First-principles data

Formula	Symmetry	Case	Functional	Remark	Result
the reaction Al(CH3CH(CH2)CH3)3Br* → Al(CH3CH(CH2)CH3)3* + Br* on Al-terminated Al3Ti(110)	-	-	harmonic transition-state theory on r2SCAN+rVV10//rev-vdW-DF2	the same calculation in rev-vdW-DF2 missed its lab check on barriers	lg(k_fwd/s⁻¹) at 200 °C 7.2; lg(k_fwd/s⁻¹) at 300 °C 8.3; lg(k_fwd/s⁻¹) at 400 °C 9.1; log10 of the reverse rate constant in s⁻¹ at 300 °C, per site at unit coverages 8.3
gas-phase reaction ZnCl(hmds) → ZnCl + hmds	-	hmds: bis(trimethylsilyl)amido	PBE0-D3(BJ)	-	Zn-N bond distance to the departing ligand in the reactant complex 1.807 Å; total Wiberg-Mayer bond order to the leaving ligand 0.49; relaxed bond stiffness (inverse compliance) of the bond being cleaved 333 N/m; q_Bader(LG), reactant (LG = leaving group) -0.50 e; ΔE_elec for dissociation into unrelaxed fragments 382 kJ mol⁻¹
interstitial O in amorphous In-Zn oxide (In:Zn = 2:1)	-	at a site where it rests at charge 0 as a peroxide ion, with O bonded to In at 2.20 Å, In at 2.26 Å, and O bonded to In at 2.18 Å, In at 2.26 Å, In at 2.31 Å, Fermi level at the conduction band minimum, against ½O2	r²SCAN	a learned potential made the glass; not checked against measurements, and a related check on crystals missed; a single hole may be bound too weakly; one site in one model	formation energy of the defect in the -1 charge state 0.38 eV
amorphous indium gallium zinc oxide with an atomic ratio of In:Ga:Zn = 3:1:1	-	random atom, defects: none	HSE06 ΔSCF on r2SCAN geometries	not checked against measurements; a learned potential made the glass	O 1s BE shift vs. the defect-free film's O mean (average of 32 sites) 0.01 eV; O 1s BE shift vs. the defect-free film's O mean (lowest of 32 sites) -0.76 eV; shift in O 1s core-electron binding energy (ΔCEBE) from the O average of the film without defects, maximum of 32 sites 0.98 eV; O 1s ΔBE spread (1σ over 32 sites) 0.41 eV; O 1s XPS binding energy shift from the oxygen average of the defect-free film, mean of the 8 sites coordinated to 2 In and 1 Ga -0.04 eV; O 1s XPS binding-energy shift from the element's average in the defect-free film (mean over the 3 sites with a bonding environment of 2 In, 1 Ga and 1 Zn) 0.27 eV
Mo(CO)6 on θ = 0.5 ML O (threefold hollows, 2×1) on W(110)	-	molecular adsorption, coverage 0.88 nm⁻²	r2SCAN+rVV10	at best metastable, as a reacted form is lower in r2SCAN+rVV10; a bond of the surface opens	substrate deformation energy E_def,sub 1.22 eV; adsorbate distortion energy 8.05 eV; E_int between the deformed adsorbate and surface -10.67 eV; nonlocal dispersion component of E_ads -1.04 eV
a Si dangling bond (backed by two Si and one O) with added F near the interface of HfO2 on Si(001)	-	0.6 Å into the Si from interface 2, the lower (001) face of Si against HfO2	HISS	one site in one model; the site was built around H, so may be tight; a lower structure may be missing; not checked against measurements	binding energy of F relative to a free F atom (positive if bound), charge state 0 before and after binding 6.29 eV; F binding energy with respect to the isolated atom, Fermi energy at the valence-band edge of Si (positive if binding is favourable) 5.83 eV; binding energy relative to an isolated F atom with the Fermi level at Si midgap (positive = bound) 6.29 eV; Eb vs. free F atom (EF = EC of Si, positive if bound) 6.22 eV
amorphous indium gallium zinc oxide with an atomic ratio of In:Ga:Zn = 1:3:2	-	Zn atom (neighbours O at 1.92, 1.95, 1.98 and 2.01 Å; nearest metal Ga at 3.01 Å; 3.26 Å from the defect) at an O vacancy (charge +2; the missing O was bonded to 1 In, 1 Ga and 1 Zn; nearest metals Zn at 2.4 Å, In at 2.5 Å, Ga at 2.8 Å, Zn at 3.1 Å and Zn at 3.3 Å)	LAK on r2SCAN geometries	such values missed their lab check; a learned potential made the glass	nuclear quadrupole coupling constant C_Q of ⁶⁷Zn 16.9 MHz; EFG asymmetry parameter η 0.83
pair of neutral Al and Re atoms in vacuum	-	lowest electronic state obtained, classical binary collision, repulsive part of the potential only, energy in the centre-of-mass frame	scalar-relativistic LDA	not checked against measurements	transport cross-section σtr at E = 100 eV 3.83 Å²; transport cross-section σtr at E = 300 eV 2.34 Å²; transport cross-section σtr at E = 1000 eV 1.21 Å²; transport cross-section σtr at E = 3000 eV 0.614 Å²
reaction AlH2(Cp)* → AlH2* + (Cp)* on Al-terminated γ-TiAl(110)	-	-	r2SCAN+rVV10//rev-vdW-DF2	this method puts whole depositions too far uphill; a bond is so stretched that an adsorbate may be little more than its pieces; the slab's lower magnetic state isn't used	ΔE of reaction with adsorbates at infinite separation 0.57 eV
vacuum-separated HfO2 (111) slab containing 5 cation layers and constructed from the monoclinic structure (space group P21/c)	-	in-plane lattice constants optimized, areas taken before relaxation, unpassivated	one-shot HSE06 on r2SCAN+rVV10 orbitals and geometries	not checked against measurements; the k-mesh can miss a band edge	average bulk-based EA of the two surfaces 2.33 eV
zinc-blende SiGe	F-43m	interstitial Fe, an ordered alloy, charge +1, spin 3/2, about C3v symmetry, nucleus: Ge with 4 Si at 2.38 to 2.40 Å, 4.89 Å from the atom with the most spin	r2SCAN on HSE06 geometries	the isotropic part lacks core polarization	isotropic component of the germanium-73 hyperfine tensor -2.10 MHz; anisotropic ⁷³Ge hyperfine coupling constant b (A∥ = a + 2b) -0.81 MHz
cubic diamond (carbon)	-	S substitutional, minimum-energy configuration at every charge state	DD-r2SCAN	-	Ω_rel for q = +2 with EF at the valence-band maximum 7.6 Å³; relaxation volume at charge +2, Fermi level at the bottom of the conduction band 9.3 Å³; linear strain dependence of the formation energy under in-plane biaxial tension on (001), defect charge +2, Fermi level pinned at the valence band edge -397 meV/%; strain coefficient of the formation energy for uniaxial stress along [110], tension positive, charge state q = +2, EF = VBM -196 meV/%
Cl-terminated Si(111) (one Cl per top Si atom) with 10.4 Cl per nm² additionally adsorbed	-	1.15 nm² surface cell	r2SCAN+rVV10	a rebuilt layer, which a real surface needn't reach	mean Bader charge of lifted surface Si bonded to 1 Cl from the added atoms, before modification 0.27 e; mean Bader charge after the modification, lifted surface Si bonded to 1 Cl of the added atoms 1.01 e; Si–Si distance prior to modification, averaged over the intact back bonds of a lifted surface Si that ends up bound to 1 added Cl 2.349 Å; mean Si–Si back-bond length after modification (intact bonds, lifted surface Si bound to 1 added Cl) 2.358 Å
elementary step cyclo[CCHCH(O)CHCH]* + O* -> cyclo[CCCH(O)CHCH]* + OH* on the Ru(10-11) surface	-	-	rev-vdW-DF2	this method missed its lab check; the barrier may be too low, as DFT didn't follow the whole path	activation barrier from reactants adsorbed at infinite separation 1.70 eV
the gas-phase abstraction MoO2Cl2 + H → MoO2Cl + HCl	-	-	CCSD(T)//ωB97X-D3(BJ)	the same calculation in ωB97M-V missed its lab check on activation energies; a lower saddle may exist; its basis overbinds saddles with such heavy atoms, so the barrier is probably too low	ΔH‡ (298 K, doublet path, vs. separated reactants) 9.9 kJ mol⁻¹
bare C54-phase TiSi2(001)	-	reaction Ru(dmpd)2 → C14H21Ru* + H* (by C-H scission; Ru(dmpd)2 = bis(2,4-dimethylpentadienyl)ruthenium), 1.57 nm² supercell	rev-vdW-DF2//r2SCAN+rVV10	not checked against measurements; other bonds change too; the slab has a lower form	ΔE_rxn (separated reactants → adsorbed products, surface annealed) -2.84 eV
an isolated pair of neutral Ge and Cd atoms	-	lowest electronic state found, relative to the separate atoms	scalar-relativistic ωB97M-V	not checked against measurements	interaction energy at a separation of 1.4 Å 28.61 eV; interaction energy at a separation of 1.5 Å 18.58 eV; interaction energy at a separation of 1.6 Å 12.03 eV; interaction energy at a separation of 1.8 Å 4.811 eV; interaction energy at a separation of 2 Å 1.573 eV; interaction energy at a separation of 2.2 Å 0.154 eV
TS(PtCl2(CO) + SiH4 → PtH(SiH3)Cl2(CO), gas-phase oxidative addition)	-	step 2 of 2 along the singlet reaction coordinate	ωB97X-D3(BJ)	-	Si–H distance (bond broken in the reaction) 2.05 Å; Si-H Mayer bond order (bond broken by the reaction) 0.21; r(Pt–Si) for the bond made in the reaction 2.34 Å; Pt–Si Mayer BO (bond made in the reaction) 0.84; r(Pt–H) for the bond made in the reaction 1.58 Å; Pt–H Mayer BO (bond made in the reaction) 0.67
antipolar orthorhombic (Pbca) Hf0.5Zr0.5O2 with Ga on 6.25% of the cation sites and compensating vacancies on 1.56% of the O sites	-	clamped to the polar phase's (111) plane at +1% biaxial strain, in its own lowest orientation, one quasi-random Hf15Zr15Ga2O63 cell	r2SCAN+rVV10	-	effective coordination number of oxygen 3.4; mean bond distance of O to its bonded neighbours 2.130 Å
F on O's site in amorphous In-Ga-Zn oxide (In:Ga:Zn = 2:2:1)	-	charge -1, as a fluoride ion, with two electrons trapped near it, with F bonded to Ga at 1.93 Å, Zn at 2.17 Å, In at 2.60 Å	r²SCAN	a learned potential made the glass; in a larger cell the conduction band may take its electrons	ω_max of the defect (harmonic, host fixed) 410 cm⁻¹; atoms-in-molecules (AIM) charge on that fluorine atom -0.80 e
gaseous 1,4-C6H4(NH2)2	-	name: 1,4-diaminobenzene	binary-encounter-Bethe (BEB) theory on Hartree-Fock orbitals with an ωB97M-V threshold	-	σ_max (total electron-impact ionization) 17.4 Å²
4H-SiC	P63mc	interstitial C next to interstitial O, 4H polytype, charge +1, spin 1/2, about Cs symmetry, nucleus: C with 2 C at 1.44 to 1.48 Å and 1 Si at 1.72 Å, part of the defect and with the most spin	r2SCAN on HSE06 geometries	-	local spin population from Voronoi analysis 0.523 electrons
orthorhombic ZrRhP (zirconium rhodium phosphide)	Pnma, No. 62	DFT-r2SCAN optimised structure, b0 < a0 < c0	r2SCAN + Boltzmann transport with a constant relaxation time	this method missed its lab check on Hall coefficients for a constant mean free path; its Fermi surface is small, so slight doping could change this greatly; the mean Hall coefficient's sign depends on the scattering that is assumed	ordinary Hall effect (OHE) coefficient in a weak a-axis magnetic field at 295 K (negative for electrons) -135 ×10⁻¹⁰ m³/C; ordinary RH at 295 K (H ∥ b, low-field limit, negative if electron-like) -73.8 ×10⁻¹⁰ m³/C; low-field ordinary RH (295 K, H ∥ c) -31.4 ×10⁻¹⁰ m³/C; direction-averaged initial slope dρ_H/dB of the ordinary Hall resistivity at 295 K (negative if electron-like) -79.9 ×10⁻¹⁰ m³/C
Si-H bond cleavage in Si(GeH3)2(OH)-H (SiGe cluster model) by aqueous OH⁻	-	1 M etchant, 3 more waters treated explicitly, associative channel	ωB97M-V/C-PCM//B3LYP-D4	this method missed its lab check	Gibbs energy change ΔG for forming the prereaction complex from the separated reactants at 25 °C -17.2 kJ mol⁻¹; Gibbs free energy of the first transition state (Si-O bond formation and 2 H transfers) relative to the separated reactants at 25 °C 30.8 kJ mol⁻¹; ΔG of the first intermediate (adduct) vs. separated reactants at 25 °C -8.0 kJ mol⁻¹; Gibbs free energy of TS2 (Si–H bond cleavage) relative to the separated reactants at 25 °C 35.3 kJ mol⁻¹; G(INT2) − G(separated reactants) at 25 °C (bond broken, new group on the center) 16.3 kJ mol⁻¹; Gibbs energy ΔG of the post-reactive complex relative to the reactants at infinite separation (25 °C) -90.5 kJ mol⁻¹
CF3C(O)2CHC(O)CFO* on Cu(111)	-	-	rev-vdW-DF2	-	d_min(O–Cu), adsorbate O to surface Cu 1.99 Å; longest O–C bond in the adsorbed species 1.42 Å; longest C–F bond in the adsorbed species 1.36 Å; length of the longest C-C bond within the adsorbed species 1.56 Å
zinc oxide (ZnO)	-	Be on the Zn site, defect charge q = 0, n_def = 1 × 10^20 cm^-3, T = 300 K, RTA solution	HSE06 (partly with r2SCAN force constants) + T-matrix and Boltzmann transport	the same calculation in r2SCAN missed its lab check	phonon frequency at 50% cumulative lattice thermal conductivity 1.9 THz; MFP at the 50% point of the phonon thermal conductivity accumulation function 180 nm
In-substituted Al0.75Sc0.25N in the zinc blende structure, with an In cation site fraction of 8.33%	-	zero stress, one Al32Sc12In4N48 special quasirandom structure (SQS)	LDA	the same calculation in HSE06 missed its lab check	calculated band-gap energy (counting any defect levels) 2.89 eV
Sn:HfO2, tetragonal P42/nmc, 6.25% cation-site substitution with 3.12% O-site vacancies that are not charge-compensated	-	zero stress, one Hf30Sn2O62 special quasirandom structure (SQS)	HSE06	not checked against measurements; the tetragonal cell is distorted, and is tetragonal only on average	smallest pseudocubic lattice constant 5.073 Å; intermediate edge length of the pseudocubic cell 5.078 Å; longest pseudocubic axis 5.213 Å
freestanding (101)-oriented ZrO2 thin film 8 cation layers thick, cut from the ferroelectric orthorhombic Pca2_1 phase	-	polar axis c, with 1 × (3 O replaced by 2 N) on each face per 37 Å² cell, faces named by its polarization as cut	one-shot HSE06 on r2SCAN+rVV10 orbitals and geometries	not checked against measurements; the film left that phase as it relaxed, and what it became depends on the search; the k-mesh can miss a band edge	ionisation energy EI on the P+ side 5.84 eV; VBM depth below the vacuum level of the negative polar face 5.89 eV; E_vac − E_CBM at the positive polar face 1.53 eV; electron affinity of the negative polar surface 1.57 eV; calculated band-gap energy (counting any surface states) 4.32 eV
amorphous In-Ga-Zn oxide (In:Ga:Zn = 1:1:2)	-	H atom (neighbours Zn at 1.66 Å (which has 3 O), Zn at 1.83 Å (4 O); nearest O at 2.42 and 2.60 Å) at interstitial H (charge -1; as H on metal; nearest metals Zn at 1.7 Å, Zn at 1.8 Å, Ga at 2.2 Å, Zn at 2.9 Å and Zn at 3.1 Å)	r²SCAN	such values missed their lab check, which had only other elements; a learned potential made the glass; usually not the lowest form at this charge; includes a lasting rearrangement of the glass	²H quadrupole coupling C_Q (eQV_zz/h) 0.032 MHz; EFG asymmetry parameter η 0.78
Zn2SnO4	P4122	Ca on Zn's site, on the 4c site with 4 O neighbours at a mean 1.99 Å, with the pure elements as reservoirs	r2SCAN with HSE06 band edges	not checked against measurements	ΔHf (EF = E_VBM + Eg/2) -3.01 eV; most stable charge state with the Fermi level at midgap 0.00 e
B at the symmetric Σ5 (310)[001] tilt GB in Mo (bcc)	-	interstitial, 6.37 solute atoms/nm²	LAK + Landauer transport	the same calculation in r2SCAN missed its lab check on pure metals' clean boundaries; the solute changed the boundary's structure	solute-induced increase in specific grain boundary resistance 0.92 fΩ m²; Sharvin-corrected specific resistance 1.62 fΩ m²; electron reflection coefficient R (mean) 65.8 %; G/A (Landauer) 0.4053 ×10¹⁵ S/m²